Computed values

When the Tc–Re pair (neutral atoms, isolated) (lowest electronic state found, unrestricted calculation) is calculated with scalar-relativistic r2SCAN, the net number of unpaired electrons at 1.8 Å is 2.